GGA-PBEsol gives HfWTi2O8 (space group Pmm2) a longest Ti bond length in the first coordination shell of 2.028 angstrom.

rev-vdW-DF2 gives TiZrTe4 (space group P2/m) (+2.4% axial strain in the [010] direction) a longest Ti bond length in the first coordination shell of 2.804 angstrom and a mean transverse normal strain of -0.570 %.

GGA-PBEsol gives ZrTi3Si4 (space group Pmmm) (+1% uniaxial strain along [100]) a longest Ti bond length in the first coordination shell of 2.901 angstrom and a mean transverse normal strain of -0.394 %.

GGA-PBEsol predicts that NbTi3O8 (space group C2/m) (ε_biax = -3% in the (001) plane) has a longest Ti bond length in the first coordination shell of 1.995 angstrom and a (001) out-of-plane strain of 3.652 %.

GGA-PBEsol predicts that TiIrCo2Si4 (space group Pm) (under an applied pressure of 12 GPa) has a longest Ti bond length in the first coordination shell of 2.743 angstrom and a volumetric change of -5.266 %.

r²SCAN gives Ti3PtSi4 (space group Pm) (-3% axial strain in the [001] direction) a longest Ti bond length in the first coordination shell of 2.740 angstrom and a mean transverse normal strain of 0.983 %.

GGA-PBEsol gives TiPt3Si3Ge (space group Pm) (+1% uniaxial strain along [010]) a longest Ti bond length in the first coordination shell of 2.952 angstrom and a mean transverse normal strain of -0.344 %.

GGA-PBEsol gives Ti2NbMoAl12 (space group Pmmm) a longest Ti bond length in the first coordination shell of 2.854 angstrom.

GGA-PBEsol gives SrCaTi2O6 (space group Cmcm) (ε_biax = -0.75% in the (010) plane) a longest Ti bond length in the first coordination shell of 1.951 angstrom and a (010) out-of-plane strain of 0.643 %.

r²SCAN gives ZrTiN2 (space group Cmmm) (+1% biaxial strain in the (010) plane) a longest Ti bond length in the first coordination shell of 2.245 angstrom and a (010) out-of-plane strain of -0.645 %.

GGA-PBE predicts that Ti3VO8 (space group Cm) (-1% biaxial strain in the (001) plane) has a longest Ti bond length in the first coordination shell of 2.049 angstrom and a (001) out-of-plane strain of 1.532 %.

GGA-PBE gives Ti2N2O (space group Cmc2_1) a longest Ti bond length in the first coordination shell of 1.930 angstrom.

GGA-PBEsol predicts that WTiO4 (space group Cmmm) has a longest Ti bond length in the first coordination shell of 1.995 angstrom.

LDA predicts that TiPdNi2Si4 (space group Pm) (-2% biaxial strain in the (001) plane) has a longest Ti bond length in the first coordination shell of 2.895 angstrom and a (001) out-of-plane strain of 2.515 %.

GGA-PBEsol gives Pb2TiSnO6 (space group Pmm2) (ε_biax = -0.75% in the (001) plane) a longest Ti bond length in the first coordination shell of 2.013 angstrom and a (001) out-of-plane strain of 1.100 %.

LDA predicts that Ti2AgIn (space group P4mm) (-1% uniaxial strain along [100]) (remark: doubtful) has a longest Ti bond length in the first coordination shell of 3.356 angstrom.